DFT (PBE) gives the (11-20) surface of rhombohedral Sb [R-3m] (4.4 Å film) a surface energy of 0.24 J/m^2.
DFT (LDA) gives the 4H-metallic silver(0001) surface (slab thickness = 11.7 Å) (remark: doubtful: it includes the strain energy of another functional's geometry) a surface energy of 1.17 J/m^2. As measured, Ag (Fm-3m) has a mean surface energy of 1.14 J/m² (crystal-vapor).
DFT (PBE) gives the lead sulphite(010) surface [No. 11] (slab thickness = 10.6 Å) (remark: doubtful: it includes the strain energy of another functional's geometry) a surface energy of 0.30 J/m^2.
PET-OMat-S (machine-learned potential) gives the (11-20) surface of InBPAs [P3m1] (3.7 Å film) a surface energy of 0.24 J/m^2.
AM05 predicts that the (11-20) surface of CdHgSeTe [R3m] (8.9 Å film) has a surface energy of 0.21 J/m^2.
SevenNet-l3i5 (machine-learned potential) gives the gold(110) surface [No. 225] (slab thickness = 13.0 Å) a surface energy of 0.95 J/m^2. Experiment gives Au (Fm-3m) a mean surface energy of 1.4 J/m² (solid-vapor).
DFT (PBE) gives the (11-20) surface of InAlN2 [P3m1] (8.3 Å film) a surface energy of 1.30 J/m^2.
DFT (LDA) gives the corundum-type dititanium trioxide(0001) surface [No. 167] (slab thickness = 4.7 Å) (remark: doubtful: it includes the strain energy of another functional's geometry) a surface energy of 1.42 J/m^2.
PET-OMAD-S (machine-learned potential) predicts that the Pb5S2Se3(110) surface [No. 12] (slab thickness = 4.1 Å) has a surface energy of 0.46 J/m^2.
DFT (PBE) predicts that the (11-20) surface of CdGePAs [R3m] (8.1 Å film) (remark: doubtful: it includes the strain energy of another functional's geometry) has a surface energy of 0.18 J/m^2.
PET-OMAD-S (machine-learned potential) gives the Sn2S3Te(110) surface [No. 44] (slab thickness = 5.4 Å) a surface energy of 0.28 J/m^2.
RPBE predicts that the InAlPAs(11-20) surface [No. 160] (slab thickness = 8.1 Å) (remark: doubtful: it includes the strain energy of another functional's geometry) has a surface energy of 0.42 J/m^2.
DFT (PBE) predicts that the (001) surface plane of In-Al compound In6Al [No. 12] (slab thickness = 9.4 Å) has a surface energy of 0.38 J/m^2.
DFT (PBEsol) predicts that the (11-20) surface plane of lead cadmium telluride (PbCdTe2) [No. 166] (slab thickness = 4.4 Å) has a surface energy of 0.21 J/m^2.
DFT (r2SCAN) predicts that the Pb6S3SeTe2(100) surface [No. 12] (slab thickness = 6.6 Å) (remark: doubtful: it includes the strain energy of another functional's geometry) has a surface energy of 0.49 J/m^2.
PET-OMat-S (machine-learned potential) predicts that the zinc-blende indium mononitride(110) surface (slab thickness = 5.4 Å) has a surface energy of 1.33 J/m^2.